Computed values

hydroxylated m-HfO₂(-111), OH_t = 2.3 nm⁻² and OH_br = 2.3 nm⁻² (t = terminal, br = bridging), reaction O-H* + FeCp2 → O-Fe(C5H5)* + CpH (first ligand exchange), 1.31 nm² supercell by HSE06-D3(BJ)//r2SCAN+rVV10 (remark: r2SCAN+rVV10 missed its lab check on barriers; a spin crossing wasn't calculated; its electronic state is in doubt; the path was followed in a higher electronic state) → kinetic barrier, largest minimum-to-TS energy rise 1.90 eV, ΔETS with reactants at infinite separation as reference 0.97 eV, reverse activation barrier, largest minimum-to-saddle rise 0.53 eV, overall reaction barrier, maximum energy rise from any state to a subsequent state, including product desorption 1.90 eV
the aqueous cleavage of the Si-Si bond of SiF3-SiH2OH (a cluster model of silicon) by water, 3 further explicit waters, in pure water, associative path by PBE0-D3(BJ)/SMD//B3LYP-D4 (remark: this method missed its lab check) → free energy of the product complex with respect to the isolated reactants at 25 °C -99.6 kJ mol⁻¹
amorphous InZnO_x (In/Zn = 1/5), O atom (neighbours Zn at 1.91 Å (which has 3 O), Zn at 1.93 Å (4 O), Zn at 2.02 Å (4 O), Zn at 2.03 Å (4 O)), quenched sample no. 4, free of defects, convolved with a 1 eV broadening function, energies calibrated on the observed peak of ZnO by LAK with a full core hole on r2SCAN geometries (remark: such values missed their lab check; a learned potential made the glass) → O K-edge absorption onset at a cross section of 0.25 Mb 531.81 eV, center of gravity of the O K-edge absorption from 528 to 548 eV 538.67 eV, E_peak (O K-edge XAS, peak 1 of 3) 534.6 eV, photon energy of O K-edge absorption peak 2 of 3 538.3 eV, E_peak (O K-edge absorption, peak 3 of 3) 541.7 eV
aluminum (Fm-3m, no. 225), Mn_Al–Ti_Al defect pair, periodic simulation cell of 108 sites by r2SCAN → Mn–Ti separation in the most stable configuration found 3.92 Å
amorphous Ga-Zn oxide (Ga:Zn = 5:1), O atom (bonded to 3 Ga; 3.53 Å from the defect) at interstitial H (charge -1; as a hydroxyl; nearest metals Ga at 2.4 Å, Ga at 2.6 Å, Zn at 2.7 Å, Ga at 3.0 Å and Ga at 3.2 Å) by LAK on r2SCAN geometries (remark: such values missed their lab check; a learned potential made the glass; metals trap two of the electrons; includes a lasting rearrangement of the glass) → C_Q (e²qQ/h) of ¹⁷O 6.81 MHz
Zr monomer on Ti(0001) by transition-state theory on RPBE with PBEsol's prefactor (remark: the same calculation in r2SCAN+rVV10 missed its lab check on barriers) → per-path rate constant for hopping in the lowest-barrier direction at 25 °C 2.6e+10 s⁻¹
alpha-silicon nitride (P31c, no. 159), Al in an interstitial position by HSE06 (remark: a lower state may be missing; a charge may not be stable; the carriers may be the host's own; this method missed its lab check) → minimum stable charge state -5 e
c-boron nitride, pair made of O substituting for N and a vacancy on the N sublattice, charge +1, spin 1/2, about Cs symmetry, nucleus: B with 4 N at 1.54 to 1.57 Å, 3.92 Å from the atom with the most spin, mean of 2 alike by r2SCAN on HSE06 geometries (remark: this charge is never the stable one; in a test radical the isotropic part was over 25% off the all-electron value) → isotropic ¹¹B hyperfine coupling constant 7.58 MHz, A_dip(¹¹B) (A∥ = A_iso + 2A_dip) 1.40 MHz
an NbOI2-type monolayer of HfOBr2, relaxed from a polar start by HSE06 on r2SCAN+rVV10 geometries (remark: not checked against measurements; it has no polar well; another form is lower than the polar one) → valence band edge Ev at the zone centre relative to the vacuum above the top surface -7.692 eV, Γ-point CB edge position vs. top vacuum level -4.082 eV
InMe3 adsorbed on bare anatase TiO2(001), coverage 0.78 × 10¹⁴ cm⁻², molecular state by HSE06-D3//r2SCAN+rVV10 (remark: not checked against measurements; partly dissociated, with a bond stretched by over 18%; the real surface's reconstruction is left out; the surface is metastable, as it has a lower form; at best metastable, as a reacted form is lower in r2SCAN+rVV10; a bond of the surface opens) → E_ads (negative for stable adsorption) -2.09 eV
amorphous GaZnO_x (Ga/Zn = 1/1), Ga atom (bonded to 4 O; 3.05 Å from the defect) at an O vacancy (charge +2; the missing O was bonded to 4 Zn; nearest metals Zn at 1.8 Å, Zn at 2.1 Å, Zn at 2.4 Å, Zn at 2.5 Å and Ga at 3.0 Å) by HSE06 on r2SCAN geometries (remark: such values missed their lab check; a learned potential made the glass) → ⁷¹Ga quadrupole coupling C_Q (eQV_zz/h) -11.3 MHz
Ga₂O₃ glass, one Ar atom, guest in the most stable position of one cell, its centre 2.26 Å from the nearest atom of the empty glass, nearest guest–host pair Ar–O at 2.68 Å by r2SCAN+rVV10 (remark: not checked against measurements; a learned potential made the glass; bonds of the glass change) → energy of solution from the gas phase (negative if energetically favourable) 0.95 eV, ZPE correction to E_sol 0.03 eV
am-InGaZnO₄ with a surface OH concentration of 6.9 per nm², W atom (in C8H18N2W; bonded to 2 N, and to 2 O of the surface) of the adsorbed product of the step O-H* + O-W(NtBu)2(NMe2)* → (O)2W(NtBu)2* + HNMe2 (earlier: W(NtBu)2(NMe2)2 binds at O-H and loses NMe2 as HNMe2), coverage = 0.86/nm2 by r2SCAN ΔSCF on r2SCAN+rVV10 geometries (remark: not checked against measurements; one small patch, and a learned potential made the glass; the surface is metastable, as it has a lower form; the product may have lower forms; less sure for a transition metal in a compound) → core-level W 4f7/2 binding-energy shift (relative to W bonded to 4 N in gaseous W(NtBu)2(NMe2)2) 0.47 eV, initial-state part of the W 4f7/2 shift (relative to W bonded to 4 N in gaseous W(NtBu)2(NMe2)2) 1.14 eV, final-state (screening) part of the W 4f7/2 shift (relative to W bonded to 4 N in gaseous W(NtBu)2(NMe2)2) -0.67 eV
antipolar orthorhombic (Pbca) Hf0.25Zr0.75O2 with Si on 6.25% of the cation sites, stress-free, one quasi-random Zr23Hf7Si2O64 cell by LDA (remark: not checked against measurements) → calculated Eg (counting any defect levels) 3.53 eV
bixbyite In2O3 (Ia-3), Br on O's site, net spin 1 μB at charge +2 and 0 μB at charge +1 by HSE06 (remark: such energies were too low in their lab check) → vertical optical emission energy, conduction band to defect, charge +2 before capture 0.95 eV
a single W adatom on W(110) with Au in a quarter of its top layer by transition-state theory on RPBE with r2SCAN+rVV10's prefactor (remark: not checked against measurements; the added element's arrangement is assumed) → per-path rate constant for hopping in the lowest-barrier direction at 25 °C 3.9e-15 s⁻¹, per-path rate constant for hopping in the lowest-barrier direction at 100 °C 9.6e-10 s⁻¹, per-path rate constant for hopping in the lowest-barrier direction at 250 °C 0.0013 s⁻¹, per-path rate constant for hopping in the lowest-barrier direction at 400 °C 3.4 s⁻¹
α-Al2O3 (R-3c), interstitial W, net spin 1 μB at charge +5 and 0 μB at charge +4 by DD-r2SCAN (remark: one charge is never the lowest (negative U); the same atoms are lower as another defect; it has rearranged away from the named sites; a lower electronic state was found; an unsure charge correction; one vibration describes it poorly; such barriers missed their lab check, and real ones can be far lower) → classical hole capture barrier at charge +4 from the configuration coordinate diagram 1.01 eV, non-radiative hole-capture barrier by Marcus theory, starting from charge state +4 0.51 eV
near-interface Ga dangling bond with three As back-bonds at Al₂O₃/In₀.₅Ga₀.₅As(110), 1.2 Å into the In0.5Ga0.5As from interface 1, the upper (110) face of In0.5Ga0.5As against Al2O3, total charge 0, reaction: Ga-H + H2O → Ga-OH + H2 by r2SCAN (remark: one path at one site in one model; the products have a lower arrangement; only H's modes are counted; not checked against measurements) → zero-point energy of the transition state minus that of the reactant state, with hydrogen -0.080 eV, zero-point energy contribution to the forward reaction barrier for deuterium -0.057 eV, ZPE correction to the reverse activation energy (H) -0.003 eV, ZPVE correction to the reverse reaction barrier with D -0.002 eV, ΔZPE of reaction for H -0.077 eV, ZPE(final state) − ZPE(initial state), D isotope -0.055 eV
missing O atom near the interface of amorphous Al₂O₃ with amorphous InGaZnO₄, 2.0 Å deep in a-Al₂O₃, measured from interface 1 by HISS (remark: one site in one model; one charge is only metastable; the defect moves or rebonds away from this site; a lower structure may be missing; the same calculation in HSE06 missed its lab check) → (+2/+1) charge transition level above the a-InGaZnO₄ VBM 5.33 eV, (+2/0) charge transition level above the a-InGaZnO₄ VBM 4.12 eV
structurally distorted (100)-oriented cubic TaN with a bare surface, surface Ta atom (bonded to 5 N, and to O of the adsorbate; 0.3 Å below the adsorbate-free surface's top heavy atom) beside reacted MoOCl4 (split into Cl4Mo (on N and Ta) and O (on Ta)), coverage = 0.65/nm2 by RPBE ΔSCF on r2SCAN+rVV10 geometries (remark: its lab check passed, but had no case like this; the thin slab distorts; the surface is metastable, as it has a lower form; the slab is probably too thin, so it may be 0.4 eV off; its calibration, in a metal, may not carry over; other products may be lower) → EB(Ta 4f7/2) (EF = 0, calibrated to one experimental line) 24.59 eV
GeH₂(SiH₃)-SiH₃ + H₂O₂ reaction in water (Ge–Si bond oxidation, cluster model of SiGe), 2 extra explicit H2O, [etchant] = 1 M, multistep oxidation pathway by ωB97M-V/SMD//B3LYP-D4 (remark: this method missed its lab check) → electronic energy of the reactant complex relative to the isolated reactants -18.7 kJ mol⁻¹, electronic energy of TS1 (Si–O bond formation and 2 H transfers) relative to the separated reactants 68.8 kJ mol⁻¹, electronic energy of the intermediate before bond cleavage, relative to separated reactants 68.2 kJ mol⁻¹, electronic energy of the second transition state relative to the separated reactants (Ge-O forms, Ge-Si breaks, O-O breaks and H transfer) 90.5 kJ/mol, Eel(product complex) − Eel(separated reactants) -450.6 kJ mol⁻¹
(Sc, Sb) co-doped anatase TiO₂ (1 Sc_Ti + 1 Sb_Ti in 16 f.u.), lowest-energy configuration found, zero stress, space group Pm, axes of the ideal anatase cell with a ≤ b by PBEsol (remark: not checked against measurements; the cell is polar, so this may be a frozen ferroelectric's response; includes local shifts around the defects) → P_ionic from formal oxidation states 1.0 μC/cm2
diffusion of the pair of substitutional Mg and a vacancy on Ni sites along the Σ5 (310)[001] symmetric tilt grain boundary in CsCl-type NiAl by r2SCAN (remark: not checked against measurements) → defect formation energy at the boundary minus that of the same defect in bulk NiAl -2.12 eV
SiH₂I₂* ⟶ SiH₂I* + I* on a 5.1 nm⁻² F-precovered, Si-terminated PtSi(011) surface (b < a < c), supercell area of 1.58 nm² by harmonic transition-state theory on rev-vdW-DF2 (remark: this method missed its lab check on clean surfaces' barriers; it may split as it lands; the barrier may be too high, as the path starts above the reactants' lowest state; the surface itself rearranges; the layer rearranges into a higher form than its reference, and a lower one may exist) → log₁₀ of the forward rate constant kf (s⁻¹) at 200 °C 1.8, log₁₀ of the forward rate constant kf (s⁻¹) at 300 °C 3.8, log₁₀ of the forward rate constant kf (s⁻¹) at 400 °C 5.1
the reaction AlH(Cp)* → Al(Cp)* + H* on Al/Ru-terminated RuAl(110) by rev-vdW-DF2 → breaking Al-H bond distance at the TS 2.51 Å, transition-state imaginary-mode wavenumber with immobile slab atoms, sign dropped 261 cm^-1, Q_ads^TS (Bader, net) 0.16 e, change in forward activation energy on including zero-point energy -0.03 eV
LaAlO₃ glass, one Ar atom, most stable site in a single supercell, center 2.37 Å from the nearest unperturbed host atom, shortest guest–host distance d(Ar–O) = 2.74 Å, static by r2SCAN+rVV10 (remark: a learned potential made the glass) → net atomic charge on Ar (Bader) -0.03 e, largest shift in position of a host atom 0.40 Å, host strain energy 0.24 eV
pristine Au(111), ordered monolayer of the carboxylic acid C13H10O2 (R-COOH → RCOO* + ½ H2, R = biphenyl-4-yl), grafting density 3.92 molecules/nm², 2 per simulation cell by r2SCAN+rVV10 on rev-vdW-DF2 geometries (remark: not checked against measurements; without the herringbone reconstruction) → reaction energy per molecule relative to the uncoated surface and gas-phase molecules (negative = favorable) -0.42 eV, work function of the surface without the monolayer 5.30 eV
short-circuited Mo(110)/HfO₂(001)/Mo(110) capacitor with a polar Pca2_1 film, 8 cation planes thick, bcc Mo strained to fit the film, abrupt single-domain model, polarization counted from cubic fluorite, with 1/2 H added for each outermost cation at its top interface, polarized away from the top interface by r2SCAN+rVV10 (remark: the same calculation in HSE06 missed its lab check) → n-type Schottky barrier with polarisation pointing away from the interface 1.82 eV, electron barrier Φe at the interface with positive bound polarization charge 2.37 eV, hole Schottky barrier height with polarization pointing away from the interface 3.17 eV, hole Schottky barrier height with polarization pointing toward the interface 2.61 eV
hexagonal cadmium selenide, Rh substituting for Cd, using elemental reference phases for the atomic chemical potentials by rev-vdW-DF2 with HSE06 band edges (remark: not checked against measurements) → formation energy for EF in the middle of the band gap 2.52 eV, energetically most favorable charge state, Fermi level halfway between VBM and CBM 0.00 e
a-InGaZnO (In:Ga:Zn = 4:1:1), O atom (bonded to 2 In and 1 Ga; 3.00 Å from the defect) at an O vacancy (charge 0; the missing O was bonded to 3 In and 1 Zn; nearest metals In at 1.9 Å, In at 2.2 Å, Zn at 2.5 Å, In at 2.6 Å and Ga at 3.2 Å) by r2SCAN (remark: such values missed their lab check; a learned potential made the glass) → C_Q (e²qQ/h) of ¹⁷O 5.24 MHz, EFG tensor asymmetry 0.23
amorphous GeSe with one added Ir atom, total charge -1, EF halfway between the band edges, sample mean over cells with the metal at each cell's lowest-energy site by HSE06 on r2SCAN geometries (remark: not checked against measurements; a learned potential made the glass) → solution energy relative to a free iridium atom -7.18 eV
zircon (ZrSiO₄), pair made of P substituting for Si and a vacancy on the O sublattice, charge 0, spin 1/2, about Cs symmetry, nucleus: Si with 4 O at 1.63 Å, 3.62 Å from the atom with the most spin by DD-PBE0 on HSE06 geometries → local spin population from Voronoi analysis 0.006 electrons